Calculated properties

* Rh₇In₃ (space group C2/m, #12): r2SCAN meta-GGA average atomic basin volume of rhodium from Bader analysis 16.0 Å3, average atomic basin volume of indium from Bader analysis 14.0 Å3
* SrYMnS₄ (space group P1̄, #2): r2SCAN meta-GGA stiffness coefficient c11 78.4 GPa, stiffness coefficient c12 19.2 GPa, stiffness coefficient c13 26.9 GPa, stiffness coefficient c22 84.2 GPa, stiffness coefficient c23 24.6 GPa, stiffness coefficient c33 96.1 GPa
* CaZn2Bi2 (space group P-3m1): r²SCAN+rVV10 ΔEf -0.35 eV atom⁻¹
* SrPtZn4 (space group P-6m2): r2SCAN meta-GGA reflectivity (450 nm) 49 %, reflectivity (550 nm) 63 %, reflectivity (633 nm) 68 %, reflectivity (650 nm) 68 %
* Ca₂CuAl₂ (space group Immm, #71): r2SCAN meta-GGA zz component of the Ca electric-field-gradient tensor in its principal axis system 1.07 ×10²¹ V/m², ηQ(Ca) 0.99, size of the Ca NMR quadrupolar coupling CQ 1.05 MHz, highest Ca NQR frequency 0.202 MHz, zz component of the Cu electric-field-gradient tensor in its principal axis system 2.03 ×10²¹ V/m², ηQ(Cu) 0.83
* Li₄AgGe (space group Cmcm, #63): r2SCAN meta-GGA bandwidth of hyperbolic dispersion 0.18 eV, absorptive part ε2 of the interband dielectric function averaged from 800 to 2500 nm 23
* BaYb₂NiO₅ (space group Immm, #71): r²SCAN+U electron effective mass for density of states calculations 22 m_e, effective conduction band density of states (300 K) 2.6e+21 cm⁻³, energy distance to the next-lowest conduction band with the same spin orientation 0.00 eV, effective mass (holes) 1.5 m_e, density of states effective mass of holes 1.9 m_e, NV (300 K) 6.8e+19 cm⁻³
* MoRh₂Pt₆ (space group P4₂/mnm, #136): r2SCAN meta-GGA unscreened Drude plasma frequency ħω_p 4.73 eV, smallest principal value of unscreened ħω_p 4.49 eV, negative of the ratio of the real to the imaginary part of the permittivity at 633 nm 0.66, solar absorptance of an opaque sample 24 %, visible transmittance T_vis at a film thickness of 10 nm 10 %, bandwidth of hyperbolic dispersion 0.00 eV
* SrMgAgAl₂ (space group Imm2, #44): r2SCAN meta-GGA zz component of the Sr electric-field-gradient tensor in its principal axis system 3.14 ×10²¹ V/m², ηQ(Sr) 0.19, size of the Sr NMR quadrupolar coupling CQ 23.2 MHz, highest Sr NQR frequency 3.85 MHz, zz component of the Mg electric-field-gradient tensor in its principal axis system 0.30 ×10²¹ V/m², ηQ(Mg) 0.11
* HgH (space group Fddd): HSE06 hybrid DFT computed band gap Eg 0.00 eV
* Sc₅Ni₆Al (space group Immm, #71): r2SCAN meta-GGA minimum Ni–Al interatomic distance 2.61 Å, minimum Sc–Ni interatomic distance 2.62 Å
* C₁₃H₁₂O₄ (space group P2₁, #4): r²SCAN+SOC valence-band spin-splitting energy 0.00 meV, CB spin splitting 0.00 meV
* V12W3Mo (space group P4/mmm): r2SCAN meta-GGA magnetisation μ0M 0.22 T, degree of spin polarisation at the Fermi energy -27 %
* La₈Co₂N (space group C2/m, #12): r2SCAN meta-GGA ħω_p 2.03 eV, vF,rms 2.33 ×10⁵ m/s, electrical resistivity times electron MFP 30.4 ×10⁻¹⁶ Ω m², lowest plasma frequency ωp 1.73 eV, largest principal plasma frequency 2.43 eV, ρλ product along the best axis 22.4 ×10⁻¹⁶ Ω m²
* Hg3ZnSe4 (space group I-42m): r²SCAN+rVV10 ΔEf -0.37 eV atom⁻¹
* TaPCl10 (space group P-1): r²SCAN+rVV10 shifted to the HSE06 gap index of refraction at 20° to the b-axis for a wavelength of 589 nm 1.96, n(589 nm) at 40° from the a axis 1.97, refractive index at 20° from [001] at a wavelength of 589 nm 1.98